Task: estimate the rev-vdW-DF2 result for the reaction Ru(C6H6)(chd)* → Ru(chd)* + C6H6* on Al-terminated RuAl(100) precovered with 1.9 CH3CH(CH2)CH3 per nm² (1.61 nm² cell, chd: 1,3-cyclohexadiene) (remark: this method missed its lab check on clean surfaces' barriers; only an estimate, as no saddle converged).
Answer: activation barrier from the adsorbed reactant 1.36 eV and energy of the transition state relative to the gas-phase reactant 0.58 eV

Task: estimate the r²SCAN+rVV10//rev-vdW-DF2 result for the reaction Rh(cyclo[CCH2CH2CHCHCH2CH2CH])(acac)* → Rh(acac)* + cyclo[CCH2CH2CHCHCH2CH2CH]* on Rh(211) (acac: acetylacetonate) (remark: the same calculation in rev-vdW-DF2 missed its lab check; an adsorbate's ring lies on the surface, and has nearly left its metal; the slab's lower magnetic state isn't used).
Answer: activation barrier from the adsorbed reactant 0.08 eV

Task: estimate the RPBE//rev-vdW-DF2 result for the reaction Ni(iPr-dad)* → Ni* + iPr-dad* on Ni/Si-terminated NiSi(010) (axes b < a < c) (iPr-dad: 1,4-diisopropyl-1,4-diazabutadiene) (remark: the surface itself rearranges; may include a sideways shift of the top layer, which this method favours).
Answer: activation barrier from the adsorbed reactant 0.54 eV

Task: estimate the RPBE//rev-vdW-DF2 result for the C54-TiSi₂(111) surface step Si₂H₆(a) → SiH₃SiH₂(a) + H(a) (Si-terminated, 10.3 CH₃/nm² preadsorbed) (1.36 nm² surface supercell) (remark: the surface itself rearranges; the layer rearranges into a lower form than its reference; an adsorbed state may be short-lived; the layer has a lower arrangement that the search missed; counts from the reactant's rearranged layer; may include a further rebuilding of the surface; the barrier may be too low, as DFT didn't follow the whole path; the reactant is unbound in this method, so this means little).
Answer: activation barrier from the adsorbed reactant 2.54 eV

Task: estimate the r²SCAN+rVV10//rev-vdW-DF2 result for the reaction Ir(cod)(Cp)* → Ir(cod)* + (Cp)* on Ir(211) precovered with 7.7 O per nm² (1.82 nm² cell, cod: 1,5-cyclooctadiene) (remark: the same calculation in rev-vdW-DF2 missed its lab check on clean surfaces' barriers; DFT didn't follow the whole path).
Answer: activation barrier from the adsorbed reactant 0.93 eV

Task: estimate the RPBE//rev-vdW-DF2 result for the reaction Si3H8* → SiH3SiH2* + SiH3* on Ni-terminated δ-Ni2Si(100) (axes b < a < c) precovered with 2.9 PF3 per nm² (1.05 nm² cell) (remark: the layer rearranges into a higher form than its reference, and a lower one may exist; an adsorbate has partly split; it may split as it lands; the barrier may be too low, as DFT didn't follow the whole path).
Answer: activation barrier from the adsorbed reactant 0.32 eV

Q: What does rev-vdW-DF2 give for detachment of the CCHCHCHCH ring from Pt(cyclo[CCHCHCHCH])* on Pt(111), with both the ring and Pt remaining adsorbed (remark: this method missed its lab check; an adsorbate's ring lies on the surface, and has nearly left its metal; the saddle has no imaginary mode on a rigid slab)?
A: The activation barrier from the adsorbed reactant is 0.96 eV.

Task: estimate the optB88-vdW//rev-vdW-DF2 result for CH₂CCH(ads) → CH₂CC(ads) + H(ads) on Al-terminated Ni₂Al₃(10-11) (remark: the same calculation in rev-vdW-DF2 missed its lab check).
Answer: activation barrier from the adsorbed reactant 1.55 eV

Q: What does RPBE//rev-vdW-DF2 give for the reaction SiBr* → Br* + Si* on Si-terminated ZrSi2(021) (axes c < a < b)?
A: The activation barrier from the adsorbed reactant is 0.77 eV.

Q: What does RPBE//rev-vdW-DF2 give for the reaction Al(C2H5)3* → Al(C2H5)2* + C2H5* on Al/Ir-terminated IrAl(110) precovered with 6.8 Cl per nm² (1.02 nm² cell) (remark: an adsorbed state may be short-lived; it may split as it lands; the saddle is mainly another motion than the bond's breaking; the reactant is unbound in this method, so this means little)?
A: The activation barrier from the adsorbed reactant is 0.26 eV.

Task: estimate the rev-vdW-DF2 result for the reaction Cu(hfac)(cod)* → Cu(cyclo[CH2CH2CHCHCH2CHCHCH])(hfac)* + H* on Al-terminated θ-CuAl2(001) precovered with 15.9 Al per nm² (1.83 nm² cell, cod: 1,5-cyclooctadiene, hfac: hexafluoroacetylacetonate) (remark: this method missed its lab check on clean surfaces' barriers; the surface itself rearranges).
Answer: activation barrier from the adsorbed reactant 1.59 eV

Q: What does RPBE//rev-vdW-DF2 give for the reaction HCl* → Cl* + H* on Si-terminated PtSi(011) (axes b < a < c) precovered with 6.3 Cl per nm² (1.58 nm² surface supercell) (remark: the surface itself rearranges)?
A: The activation barrier from the adsorbed reactant is 1.32 eV, the energy of the transition state relative to the gas-phase reactant is 1.34 eV and the energy of the transition state less that on the clean surface, both relative to the gas is 1.14 eV.

Q: What does RPBE//rev-vdW-DF2 give for the reaction Hf(CH3O)(MeCp)2* → Hf(MeCp)2* + CH3O* on Si-terminated HfSi(210) (axes b < c < a)?
A: The activation barrier from the adsorbed reactant is 1.15 eV.

Q: What does r²SCAN+rVV10//rev-vdW-DF2 give for the reaction Me-amd* → CH3CNCH3* + CH3N* on Co/Si-terminated CoSi2(110) (Me-amd: N,N'-dimethylacetamidinate) (remark: the same calculation in rev-vdW-DF2 missed its lab check)?
A: The activation barrier from the adsorbed reactant is 0.72 eV.

Q: What does r²SCAN+rVV10//rev-vdW-DF2 give for the reaction (Cp)* → cyclo[CCHCHCHCH]* + H* on Sc/Si-terminated ScSi(010) (axes c < a < b) (remark: the same calculation in rev-vdW-DF2 missed its lab check)?
A: The activation barrier from the adsorbed reactant is 1.66 eV.

Task: estimate the rev-vdW-DF2 result for the reaction Co(acac)2* → Co(acac)* + acac* on Co/Si-terminated CoSi(100) precovered with 10.2 H per nm² (1.56 nm² cell, acac: acetylacetonate) (remark: this method missed its lab check on clean surfaces' barriers; DFT didn't follow the whole path).
Answer: activation barrier from the adsorbed reactant 1.57 eV and energy of the transition state relative to the gas-phase reactant -0.09 eV

Task: estimate the r²SCAN+rVV10//rev-vdW-DF2 result for CH₃OH* → CH₃* + OH* on Ru(0001) precovered with 11.8 F atoms/nm² (1.02 nm² surface supercell) (remark: the same calculation in rev-vdW-DF2 missed its lab check on clean surfaces' barriers).
Answer: activation barrier from the adsorbed reactant 2.51 eV, reverse activation barrier from the separately adsorbed products 1.54 eV, energy of the transition state relative to the gas-phase reactant 1.00 eV and energy of the transition state less that on the clean surface, both relative to the gas 0.09 eV

Task: estimate the r²SCAN+rVV10//rev-vdW-DF2 result for MoOBr* → MoBr* + O* on the Mo/Si-terminated (110) surface of tetragonal MoSi₂ (remark: the same calculation in rev-vdW-DF2 missed its lab check; the saddle has no imaginary mode on a rigid slab).
Answer: activation barrier from the adsorbed reactant 1.39 eV

Task: estimate the r²SCAN+rVV10//rev-vdW-DF2 result for the surface reaction Si₃H₈* → SiH₃SiHSiH₃* + H* on silicon-terminated NiSi₂(111) precovered with 1.7 PF₃/nm² (1.15 nm² surface supercell) (remark: the same calculation in rev-vdW-DF2 missed its lab check on clean surfaces' barriers).
Answer: activation barrier from the adsorbed reactant 0.56 eV and energy of the transition state relative to the gas-phase reactant 0.00 eV

Task: estimate the rev-vdW-DF2 result for the reaction Ti(CH3)2Cp2* → Ti(cyclo[CCHCHCHCH])(CH3)2(Cp)* + H* on Si/Ti-terminated Ti5Si3(0001) (remark: this method missed its lab check; the program warned about an electronic state; the barrier may be too low, as DFT didn't follow the whole path).
Answer: activation barrier from the adsorbed reactant 0.46 eV and energy of the transition state relative to the gas-phase reactant -1.36 eV

Task: estimate the RPBE//rev-vdW-DF2 result for the surface reaction CHCHCCHC_ads → CHCHCCH_ads + C_ads at the Al-terminated (100) surface of NiAl.
Answer: activation barrier from the adsorbed reactant 1.27 eV

Q: What does r²SCAN+rVV10//rev-vdW-DF2 give for SiHCl₃* → SiHCl₂* + Cl* on O-precovered, Si-terminated tetragonal WSi₂(112) (12.9 O/nm²) (1.24 nm² surface supercell) (remark: the same calculation in rev-vdW-DF2 missed its lab check on clean surfaces' barriers; the surface itself rearranges; may include a further rebuilding of the surface; the barrier may be too low, as DFT didn't follow the whole path)?
A: The activation barrier from the adsorbed reactant is 1.46 eV, the reverse activation barrier from the separately adsorbed products is 1.96 eV and the energy of the transition state relative to the gas-phase reactant is 0.91 eV.

Q: What does optB88-vdW//rev-vdW-DF2 give for the reaction CNH₂* → CNH* + H* on Al-terminated D023-ZrAl₃(110) (remark: the same calculation in rev-vdW-DF2 missed its lab check)?
A: The activation barrier from the adsorbed reactant is 1.13 eV.

Task: estimate the rev-vdW-DF2 result for the reaction cyclo[C(CH₃)N(CH₃)SiN(CH₃)]* → SiN(C(CH₃)(NCH₃))(CH₃)* on Ni(111) (remark: this method missed its lab check).
Answer: activation barrier from the adsorbed reactant 0.41 eV

Task: estimate the rev-vdW-DF2 result for MoOCl₃* → MoOCl₂* + Cl* on Mo(110) precovered with 7.1 CH₃/nm² (1.12 nm² surface supercell) (remark: this method missed its lab check on clean surfaces' barriers; the layer rearranges into a higher form than its reference, and a lower one may exist; the barrier may be too high, as the path starts above the reactants' lowest state; the saddle has no imaginary mode on a rigid slab; an earlier saddle may be higher).
Answer: activation barrier from the adsorbed reactant 1.09 eV

Q: What does rev-vdW-DF2 give for SiBr₂I₂(ads) → SiBr₂I(ads) + I(ads) on Si-terminated Mo₅Si₃(110) (remark: this method missed its lab check; a much lower path may exist; DFT didn't follow the whole path)?
A: The activation barrier from the adsorbed reactant is 1.70 eV and the energy of the transition state relative to the gas-phase reactant is -0.79 eV.

Task: estimate the rev-vdW-DF2 result for the surface reaction Si₂Cl₆* → SiCl₂SiCl₃* + Cl* on silicon-terminated TaSi₂(10-12) precovered with 6.5 CH₃O/nm² (1.53 nm² surface supercell) (remark: this method missed its lab check on clean surfaces' barriers; the surface itself rearranges; the barrier may be too low, as DFT didn't follow the whole path).
Answer: activation barrier from the adsorbed reactant 1.25 eV and energy of the transition state relative to the gas-phase reactant 0.86 eV

Q: What does optB88-vdW//rev-vdW-DF2 give for the reaction SiH₄* → SiH₃* + H* on Si-terminated MnP-type RhSi(011) (axes b < a < c) precovered with 12.6 Si per nm² (1.58 nm² surface supercell) (remark: the same calculation in rev-vdW-DF2 missed its lab check on clean surfaces' barriers; the search may have missed a lower arrangement of the layer)?
A: The activation barrier from the adsorbed reactant is 0.46 eV, the reverse activation barrier from the separately adsorbed products is 1.17 eV and the energy of the transition state relative to the gas-phase reactant is 0.15 eV.